Simulation summary

| compound | symmetry | case | method | remark | surface energy [J/m²] |
|---|---|---|---|---|---|
| tetragonal Zr4CoPt intermetallic | P4/mcc | (101)-oriented surface, 8.3 Å film | LDA | doubtful: it includes the strain energy of another functional's geometry | 2.21 |
| monoclinic GeSiN2O | Cc | (010)-oriented surface, 5.6 Å film | MS1 | doubtful: it includes the strain energy of another functional's geometry | 1.91 |
| orthorhombic YNiIn2 intermetallic | Cmcm | (001)-oriented surface, 10.9 Å film | r2SCAN | - | 1.41 |
| cubic cesium silver iridium chloride Cs2AgIrCl6 | Fm-3m | (110)-oriented surface, 7.1 Å film | PET-OMat-S (machine-learned potential) | - | 0.18 |
| cubic V3Ir intermetallic | Fm-3m | (110)-oriented surface, 10.5 Å film | MACE-MPA-0 (machine-learned potential) | - | 2.55 |
| rhombohedral rubidium bismuth fluoride RbBiF6 | R-3 | (11-20)-oriented surface, 11.7 Å film | SevenNet-l3i5 (machine-learned potential) | - | 0.05 |
| Y2ZrP3 | I4/mmm | (100) surface, 9.7 Å film | PBEsol | - | 1.58 |
| cubic tungsten manganese silicide WMn2Si | Fm-3m | (110)-oriented surface, 8.1 Å film | HSE06 | doubtful: it includes the strain energy of another functional's geometry | 2.15 |
| monoclinic calcium silver germanide Ca3Ag2Ge4 | C2/m | (010)-oriented surface, 4.4 Å film | PBEsol | - | 0.93 |
| tetragonal ScHfCo2 intermetallic | P4/mmm | (110)-oriented surface, 4.4 Å film | HSE06 | doubtful: it includes the strain energy of another functional's geometry | 2.17 |
| tetragonal Y4Ru3Ni intermetallic | I4/mmm | (100)-oriented surface, 4.7 Å film | r2SCAN | - | 1.39 |
| La4Ag3Sn | I4/mmm | (100) surface, 10.8 Å film | r2SCAN | - | 0.79 |
| monoclinic gallium aluminum phosphide GaAlP2 | P21/m | (001)-oriented surface, 12.9 Å film | GAM | doubtful: it includes the strain energy of another functional's geometry | 0.32 |
| cubic hafnium germanide HfGe | Fm-3m | (001)-oriented surface, 10.7 Å film | HSE06 | doubtful: it includes the strain energy of another functional's geometry | 0.99 |
| orthorhombic titanium tin sulfide TiSnS4 | Imma | (110)-oriented surface, 7.5 Å film | WC | doubtful: it includes the strain energy of another functional's geometry | 0.35 |
| orthorhombic NiCu5 intermetallic | Amm2 | (010)-oriented surface, 6.3 Å film | vdW-DF2 | doubtful: it includes the strain energy of another functional's geometry | 1.10 |
| orthorhombic In3Al2PAs4 | Imm2 | (100)-oriented surface, 6.2 Å film | SevenNet-0 (machine-learned potential) | - | 0.50 |
| monoclinic scandium sulfide Sc5S6 | C2/m | (010)-oriented surface, 10.9 Å film | PET-OMat-S (machine-learned potential) | - | 1.39 |
| tetragonal ZnAl intermetallic | P4/nmm | (100)-oriented surface, 12.7 Å film | LDA | doubtful: it includes the strain energy of another functional's geometry | 1.08 |
| PbPo | Fm-3m | (110) surface, 9.3 Å film | HSE06 | doubtful: it includes the strain energy of another functional's geometry | 0.21 |
| tetragonal SrTaIr2Al intermetallic | I-4m2 | (100)-oriented surface, 4.2 Å film | vdW-DF-cx | doubtful: it includes the strain energy of another functional's geometry | 1.89 |
| tetragonal Y3ScAg2 intermetallic | P4/mmm | (101)-oriented surface, 13.6 Å film | LDA | doubtful: it includes the strain energy of another functional's geometry | 1.33 |
| tetragonal BaAl2Sn2 intermetallic | I4/mmm | (100)-oriented surface, 4.7 Å film | PBEsol | - | 0.68 |
| tetragonal rubidium lithium bromide RbLiBr2 | P4/nmm | (100)-oriented surface, 10.0 Å film | PBEsol | - | 0.15 |
| monoclinic In2Ga2N3As | Cm | (010)-oriented surface, 8.5 Å film | rMS-RPBEl | doubtful: it includes the strain energy of another functional's geometry | 0.34 |
| trigonal Pt2Pd7 intermetallic | P-31m | (11-20)-oriented surface, 4.8 Å film | MACE-MPA-0 (machine-learned potential) | - | 1.59 |
| monoclinic NaFeGe2O6 | C2/c | (001)-oriented surface, 10.5 Å film | r2SCAN+rVV10 | not the ground state | 1.43 |
| orthorhombic hafnium zirconium niobium nitride HfZr3NbN5 | Imm2 | (010)-oriented surface, 9.0 Å film | SevenNet-l3i5 (machine-learned potential) | - | 1.18 |
| triclinic platinum copper germanide Pt4Cu5Ge | P-1 | (001)-oriented surface, 11.5 Å film | PET-OMat-S (machine-learned potential) | - | 1.69 |
| ZrSbSe | Immm | (100) surface, 5.6 Å film | r2SCAN | - | 1.03 |
| hexagonal Ti6CuGa2 intermetallic | P-62m | (10-10)-oriented surface, 12.6 Å film | vdW-DF3-opt2 | doubtful: it includes the strain energy of another functional's geometry | 2.24 |
| Ta5Mo | Cmmm | (010) surface, 13.8 Å film | PBEsol | - | 2.71 |